We ran HSE06+D3 on ordered InTe0.5Se0.5 [No. 187] (P-6m2-ordered, unlike-pair fraction 33%) and found that its average volume per atom is 33.1 A^3/atom.
When Pd7Au2 [No. 162] is calculated with RPA@r²SCAN (remark: doubtful: it includes the strain energy of another functional's geometry), the formation energy is -0.03 eV atom⁻¹.
We ran CAM-B3LYP on Sc2S2Se [No. 166] and found that its calculated E_g^dir is 6.133 eV.
We ran r2SCAN meta-GGA on LiTaS3 [No. 62] (+3% equibiaxial strain in (010)) and found that its a is 6.258 Å, its b is 11.00 Å, its lattice constant c is 5.909 Å, its crystallographic density D_x is 4.637 g cm⁻³, its nearest-neighbor distance averaged over all atoms is 2.339 Å and its shortest Li–neighbor distance in the first coordination shell is 2.563 Å.
We ran PET-OMAD-S (machine-learned potential) on SrMgPt4Sn2 [No. 166] and found that its average volume per atom is 19.8 A^3/atom.
When In7Pb5 [No. 25] (+1.5% equibiaxial strain in (001)) is calculated with r2SCAN meta-GGA, the DOS within ~0.4 eV of E_F is 0.462 states/eV per atom and the mean in-plane normal stress in the tension-positive convention is 0.596 GPa.
We ran optB88-vdW on La3Pd4Cd4 [Immm] and found that its DOS within ~0.4 eV of E_F is 0.590 states/eV per atom.
We ran vdW-DF2 on Nb5Si3 [No. 140] (at a pressure of 12 GPa) and found that its calculated band-gap energy is 0.00 eV. When Nb5Si3 (I4/mcm) at ambient pressure is measured, the band gap is 0 eV (metallic, no gap).
When ordered Hf0.5Zr0.5S1.75Se0.25 [No. 156] is calculated with rev-vdW-DF2, the average volume per atom is 22.5 A^3/atom.
We ran HSE06 hybrid DFT on Ag2CdSiSe3Te [Cm] (at 1 GPa) and found that its calculated band-gap energy is 1.26 eV.
We ran HSE06 hybrid DFT on MgLuAg2 [P4/mmm] and found that its DOS within ~0.2 eV of E_F is 0.461 states/eV per atom and its average Fermi velocity is 6.983 10⁵ m/s.
We ran HSEsol on Au2GaGe2 [No. 36] (cell parameters taken from Au2GaSn2) and found that its calculated band-gap energy is 0.00 eV.
When C3H3BrO2 [No. 36] (at a pressure of 1 GPa) is calculated with vdW-DF-C09, the calculated band-gap energy is 2.89 eV.
When CdZn4O5 [I4/mmm] (-1% biaxial strain in the (001) plane) is calculated with HSE06 hybrid DFT, the average volume per atom is 10.5 A^3/atom.
When MgZn3Hg2Te6 [C2] (+1.6% biaxial strain in the (001) plane, other dimensions held) is calculated with DFT (PBEsol), the electron effective mass m* is 0.05 m_0.
When L12 Ni3In (ferromagnetic (111) planes stacked antiferromagnetically) is calculated with r2SCAN meta-GGA (remark: doubtful: the run may have ended in a false, metastable or unconverged electronic or spin state), the crystallographic density D_x is 9.539 g cm⁻³ and the nearest-neighbor distance averaged over all atoms is 2.616 Å.
We ran MACE-MPA-0 (machine-learned potential) on Zr2MnIr2CoAl2 [No. 115] and found that its bulk modulus B is 171 GPa.
When ordered Zn0.5Cd0.5GeAs2 [No. 1] is calculated with r2SCAN meta-GGA, the crystallographic density D_x is 5.414 g cm⁻³, the nearest-neighbor distance averaged over all atoms is 2.464 Å, the a is 6.980 Å, the b is 6.985 Å, the lattice constant c is 13.01 Å and the average distance from the Zn site to its 4 nearest neighbors is 2.474 Å.
We ran r2SCAN meta-GGA on ScHfAu4Si2 [No. 38] (cell parameters taken from ScHfPt4Si2) and found that its DOS within ~0.2 eV of E_F is 0.261 states/eV per atom, its arithmetic mean of the Voigt and Reuss shear moduli is 67.00 GPa, its aggregate Young's modulus Y (VRH) is 183.1 GPa, its Poisson's ratio (Voigt–Reuss–Hill average) is 0.367, its polycrystalline longitudinal sound velocity is 4.775 km/s and its polycrystalline transverse sound velocity is 2.191 km/s.
When Zr6GaSi [P-6m2] is calculated with DFT (PBEsol), the DOS within ~0.2 eV of E_F is 0.638 states/eV per atom.
We ran PBEsol+D3(BJ) on P [No. 205] (at a pressure of 3 GPa) (remark: doubtful) and found that its DOS within ~0.4 eV of E_F is 0.338 states/eV per atom.
When C10H4Cl4N2O2 [C2/c] (at 4.5 GPa) is calculated with rVV10 (remark: without LO-TO splitting), the highest-frequency Γ mode without LO–TO splitting is 3147 cm-1.
We ran HSE12s on NpS [Fm-3m] and found that its calculated band-gap energy is 0.00 eV.
When BaPt3Si [No. 129] is calculated with r²SCAN+rVV10, the average volume per atom is 19.5 A^3/atom.